Simulation summary

According to RPBE//rev-vdW-DF2, Mo((CH3)3CN)2Cl2 adsorbed on Mo(110) precovered with 11.4 Si per nm² (1.75 nm² cell) (remark: the same calculation in rev-vdW-DF2 missed its lab check on clean surfaces; the surface itself rearranges; an adsorbed state may be short-lived) has a ΔE_ads (negative for stable adsorption) of 0.31 eV.